Computed values

Task: estimate the r2SCAN ΔSCF on r2SCAN+rVV10 geometries result for a surface Ti atom (bonded to 4 O, and to O of the adsorbate; 1.5 Å below the adsorbate-free surface's top heavy atom) beside the adsorbed product of the step OH* + tBuOH → OtBu* + H2O on hydroxylated (001) face of anatase-phase TiO2 bearing 4.7 terminal OH groups per square nanometer (adsorbed at an areal density of 0.78/nm²) (remark: the real surface's full reconstruction is left out; the product may have lower forms; less sure for a transition metal in a compound).
Answer: Ti 2p3/2 CLS relative to the substrate component -0.37 eV, Ti 2p3/2 core-level shift excluding final-state screening, relative to the same line of the substrate -0.58 eV and final-state contribution to the Ti 2p3/2 core-level shift relative to the substrate peak 0.21 eV

Q: What does r2SCAN ΔSCF on r2SCAN+rVV10 geometries give for a surface Ti atom (bonded to 5 N, and to S of the adsorbate; level with the adsorbate-free surface's top heavy atom) beside reacted SOCl2 (split into OS (on Ti) and 2 × Cl (on Ti)) on TiN(100) (clean surface) (adsorbed at an areal density of 0.86/nm²) (remark: its lab check passed, but had no case like this; other products may be lower)?
A: The Ti 2p3/2 CLS relative to the substrate component is 0.31 eV, the Ti 2p3/2 core-level shift excluding final-state screening, relative to the same line of the substrate is 0.26 eV and the final-state contribution to the Ti 2p3/2 core-level shift relative to the substrate peak is 0.05 eV.